Computed values

1. monoclinic ordered InSe0.25S0.75 in Pm, nitrogen on the sulfur site (site 1 of 3), 1 of 12 replaced: DFT (PBEsol) a-axis lattice constant 4.319 Å, b lattice parameter 3.940 Å, c lattice constant 10.79 Å, avg. dopant–NN distance (3 neighbors) 2.127 Å, volume change per atom -3.531 %